First-principles data

## amorphous InGaZnO<sub>4</sub> (a-InGaZnO<sub>4</sub>), In atom (bonded to 6 O; 3.66 Å from the defect) at interstitial H (charge -1; as H on metal; nearest metals Zn at 1.8 Å, In at 1.8 Å, In at 2.6 Å, In at 3.2 Å and Ga at 3.3 Å)
r2SCAN meta-GGA results
remark: such values missed their lab check, which had only other elements; a learned potential made the glass; usually not the lowest form at this charge; includes a lasting rearrangement of the glass
¹¹⁵In NMR quadrupolar coupling parameter C_Q: -319 MHz
η<sub>Q</sub>: 0.54

## a 2-atom Ag cluster on Mo(110), lowest flat-lying form
r²SCAN+rVV10 results
shortest Ag-Ag bond length in the cluster: 2.96 Å
shortest interatomic distance to Mo in the surface: 2.70 Å
Q<sub>Bader</sub> of the cluster: -0.49 e
Hirshfeld-partitioned net spin moment on the supported cluster: 0.0 μB
E<sub>adh</sub>, frozen free-cluster reference (positive = bound): 4.87 eV

## Si4O5N2 on Si(001), N atom (bonded to 3 Si at 1.71 to 1.72 Å; 3.0 Å into the amorphous Si4O5N2 from the interface) in a stack
HSE06 ΔSCF results
remark: atoms' shifts narrowly missed their lab check; one small model of the interface
N 1s core-level shift with respect to the mean binding energy in the a-Si<sub>4</sub>O<sub>5</sub>N<sub>2</sub> interior: -0.35 eV

## amorphous gallium-zinc oxide (2:1 Ga:Zn), Ga atom (bonded to 5 O; 2.72 Å from the defect) at interstitial H (charge +1; as a hydroxyl; nearest metals Ga at 2.4 Å, Zn at 2.5 Å, Zn at 2.5 Å, Ga at 2.7 Å and Ga at 2.8 Å)
LAK on r²SCAN geometries results
remark: such values missed their lab check; a learned potential made the glass
gallium-71 quadrupolar coupling C_Q: 12.0 MHz

## Lu-doped wurtzite GaN with Lu on 33.3% of cation sites, fully relaxed, single Ga<sub>32</sub>Lu<sub>16</sub>N<sub>48</sub> SQS, single domain
r2SCAN meta-GGA results
remark: not checked against measurements
stiffness matrix element C11: 259 GPa
stiffness matrix element C12: 130 GPa
stiffness matrix element C13: 118 GPa
stiffness matrix element C33: 225 GPa
stiffness matrix element C44: 71 GPa

## amorphous HfO<sub>2</sub> with 6.7×10¹⁴ OH/cm², reaction O-H* + HfCl4 → O-HfCl3* + HCl at a full inhibitor layer of 2,2,6,6-tetramethyl-3,5-heptanedione (enol) (bound by Hthd + OH* → C11H19O2* + H2O; 1.7 per nm²), less one molecule per cell,, surface cell area 1.19 nm²
optB88-vdW//r²SCAN+rVV10 results
remark: not checked against measurements; one patch of a glass that a learned potential made
reaction energy from the separated reactants to the separated products: -1.39 eV

## orthorhombic Sb<sub>2</sub>Se<sub>3</sub>, antimony-site gallium, at the 4c position, 5 × Se at ⟨d⟩ = 2.84 Å
DD-RSH-CAM results
remark: a charge may not be stable; a lower state may be missing
(2−/0) CTL above the VBM: 1.23 eV
(2−/0) CTL below the CBM: 0.17 eV

## Ru(0001)-(2×2) with 0.25 ML of O in hcp sites, S atom (in OS; bonded to O, and to 2 Ru of the surface) of reacted SOCl2 (split into OS (on Ru) and 2 × Cl (on Ru)), coverage = 0.99/nm2
RPBE ΔSCF on r²SCAN+rVV10 geometries results
remark: other products may be lower
S 2p3/2 binding energy (referenced to the Fermi level, calibrated to one measured line): 162.94 eV

## the gas-phase reaction VOCl3 + NH3 → VOCl2(NH2) + HCl
CCSD(T)//PBE0-D3(BJ) results
remark: not checked against measurements; the barrier from the reactants' complex may be much higher
enthalpy of activation, ΔH‡, at T = 298 K for a single step, with separated reactants as the zero of enthalpy: 77.8 kJ mol⁻¹

## a 3-atom Mo cluster on Si(100)-(2×1), with one NH2 and one H on each dimer, and every NH2 on the same side of the row, lowest form found, including any reaction with the surface
r²SCAN+rVV10 results
remark: an atom lies within the surface; it reacts with the surface, and a lower structure may well be missing
shortest Mo-Mo bond length in the cluster: 2.37 Å
shortest interatomic distance to H in the surface: 1.79 Å
Hirshfeld-partitioned net spin moment on the supported cluster: 0.0 μB
E<sub>adh</sub>, frozen free-cluster reference (positive = bound): 8.47 eV

## Ta(NH<sub>3</sub>)Cl(ads) → Ta(NH<sub>3</sub>)(ads) + Cl(ads) on ε-TaN(10-11) (N termination)
rev-vdW-DF2 results
remark: this method puts whole depositions too far uphill
reaction energy with each species adsorbed separately: 0.11 eV

## Mo_4/1T-PtSe<sub>2</sub> (monolayer), putative global minimum, unreacted with the surface
r²SCAN+rVV10 results
remark: this method missed its lab check; rests on an intact structure that is metastable against reacting with the surface; the heaped form may be barely stable, or a saddle
energy gain per atom on clustering of isolated adatoms (positive if clustering is favourable): 1.43 eV
detachment energy of one atom to an isolated adatom: 1.94 eV
E<sub>form</sub> per atom (vs. bulk metal): 2.93 eV
cohesive energy per atom of the adsorbed cluster, including its bonding to the surface, vs. free atoms (positive = bound): 3.05 eV
energy to split into supported clusters of 2 and 2 atoms: 2.82 eV

## α-quartz SiO2 (P3221), interstitial O, net spin 0 μB at charge 0 and 1 μB at charge -1
r2SCAN meta-GGA results
remark: a lower electronic state was found; such energies were too low in their lab check
vertical photoionization energy for electron emission from charge state -1: 6.36 eV
vertical emission energy for radiative hole capture at charge state -1: 0.25 eV

## W adatom on free-standing 1H-MoSe<sub>2</sub> monolayer with a MoSe_3 vacancy cut from the upper face, one Mo removed with three of its Se neighbours
rev-vdW-DF2 on r²SCAN+rVV10 geometries results
remark: the same calculation in r2SCAN+rVV10 missed its lab check
−ΔE<sub>ads</sub> at the most stable site, relative to the free atom: 8.84 eV
transition-state energy relative to the isolated atom, for passage through the sheet: -6.31 eV
ΔE at the most stable site, relative to an adatom on the defect-free sheet: -7.10 eV
energy change from an adatom on the pristine sheet to the transition state for crossing the sheet: -4.57 eV

## a-InGaZnO (In:Ga:Zn = 2:1:1), O atom (bonded to 3 In and 1 Ga; 2.74 Å from the defect) at interstitial H (charge -1; as a hydroxyl; nearest metals Zn at 2.3 Å, In at 2.6 Å, In at 2.7 Å, In at 3.0 Å and In at 3.0 Å)
r2SCAN meta-GGA results
remark: not checked against measurements; a learned potential made the glass; it may ionize in a larger cell; metals trap two of the electrons, and in HSE06 such forms are almost never as stable as charge +1; without the cell's charged background, about 0.2 eV higher per unit of positive charge; with the core hole its sign may differ
initial-state oxygen 1s core-electron binding energy minus its mean value in the film without defects: -0.09 eV
initial-state O 1s core-level binding energy shift relative to the same atom in the defect-free structure: -0.43 eV

## the aqueous cleavage of the Ge-O bond of GeH(GeH3)2-OH (a cluster model of germanium) by F⁻, 3 further explicit waters, etchant at 1 mol/L, associative path
LC-ωPBE-D3(BJ)/SMD//B3LYP-D4 results
remark: this method missed its lab check; no saddle was found, so a constrained structure stands in for it
ΔG of TS1 for Ge-F bond formation at 25 °C with respect to the separate reactants: 66.1 kJ mol⁻¹
ΔG‡ for Ge-O bond cleavage via TS3 measured from the separated reactants at 25 °C: 89.5 kJ mol⁻¹

## reaction Rh(Me-amd)(CO)2* + O* → Rh(Me-amd)(CO)* + CO2* on Rh(111), Me-amd: N,N'-dimethylacetamidinate
harmonic transition-state theory on r²SCAN+rVV10//rev-vdW-DF2 results
remark: the same calculation in rev-vdW-DF2 missed its lab check on barriers; the saddle is only one stage's, and another may be higher; DFT didn't follow the whole path; the slab's lower magnetic state isn't used
log10 of the forward rate constant in site⁻¹ s⁻¹ at 200 °C and unit coverages: -5.1
log10 of the forward rate constant in site⁻¹ s⁻¹ at 300 °C and unit coverages: -1.8
log10 of the forward rate constant in site⁻¹ s⁻¹ at 400 °C and unit coverages: 0.6
log10(k<sub>rev</sub>/s⁻¹) at 300 °C, per site at unit coverages: 2.6

## wurtzite GaN with 2.08% Li and 4.17% Ti on the cation sublattice, fully relaxed, single Ga<sub>45</sub>Ti<sub>2</sub>LiN<sub>48</sub> SQS, single domain
HSE06 hybrid DFT results
remark: not checked against measurements
piezoelectric tensor component e<sub>33</sub>: 0.80 C/m²
piezoelectric tensor component e<sub>31</sub>: -0.40 C/m²
piezoelectric tensor component e<sub>15</sub>: -0.27 C/m²
substrate-clamped piezoelectric coefficient (e<sub>31</sub>,f): -0.61 C/m²

## wurtzite AlN with 16.7% Mg and 16.7% Sn on the cation sublattice, stress-free, Al<sub>32</sub>Mg<sub>8</sub>Sn<sub>8</sub>N<sub>48</sub> SQS supercell, one configuration
r²SCAN+rVV10 results
effective coordination of Al atoms: 3.9
d<sub>mean</sub>(Al), bond length: 1.900 Å
effective coordination of Mg atoms: 3.9
d<sub>mean</sub>(Mg), bond length: 2.053 Å
effective coordination of Sn atoms: 3.9
d<sub>mean</sub>(Sn), bond length: 2.048 Å

## amorphous gallium-zinc oxide (1:1 Ga:Zn), H atom (neighbours Ga at 1.58 Å (which has 3 O), Zn at 2.10 Å (4 O); nearest O at 2.49 and 2.69 Å) at an O vacancy holding one H (charge -1; as H on metal; the missing O was bonded to 2 Ga and 1 Zn; nearest metals Ga at 1.9 Å, Zn at 1.9 Å, Ga at 2.4 Å, Zn at 3.2 Å and Ga at 3.3 Å)
LAK on r²SCAN geometries results
remark: such values missed their lab check, which had only other elements; a learned potential made the glass; metals trap two of the electrons, and in HSE06 such forms are almost never as stable as charge +1
²H C_Q: 0.080 MHz
η<sub>Q</sub>: 0.08

## a-Si:H with 10 at.% H (H<sub>12</sub>Si<sub>108</sub> model), reaction Si-Si + NH3 → Si-NH2 + H-Si of one molecule with one Si-Si bond, cleaving one typical 2.37 Å bond, attacked Si 4-fold and leaving Si 4-fold coordinated by Si, angles to the bond at the leaving atom 90°, 96° and 116°
PBE0-D3(BJ) on r²SCAN+rVV10 geometries results
remark: a learned potential made the glass; the highest of 2 saddles
theoretical HOMO–LUMO gap of the transition-state cell at Γ: 1.64 eV

## SiGe (F-43m) with P on 3.12% of the Ge sites (7.3×10²⁰ cm⁻³), ordered alloy, periodic array of neutral dopants, at the undoped r2SCAN lattice, no spin-orbit coupling
LAK on r²SCAN geometries results
remark: not checked against measurements
electron Fermi energy referenced to the conduction band edge: 0.210 eV

## wurtzite AlN (P63mc), Ta on Al's site, charge +2
GGA-PBEsol results
Ta–N distance to the 3 nearest N neighbors: 1.94 Å
Ta–N stretching force constant for the 3 nearest N neighbors: 20.5 eV/Å²
4th shortest Ta–N interatomic distance: 1.95 Å
bond-stretching force constant k between Ta and its 4th closest N atom: 18.2 eV/Å²

## gas-phase reaction [GaEtCl2]2 → 2 GaEtCl2
a collision-limit estimate on ωB97M(2)//PBE0-D3(BJ) results
remark: not checked against measurements
maximum possible log10 k∞ at 200 °C, k∞ in s⁻¹: 8.0
maximum possible log10 k∞ at 300 °C, k∞ in s⁻¹: 10.1
maximum possible log10 k∞ at 400 °C, k∞ in s⁻¹: 11.6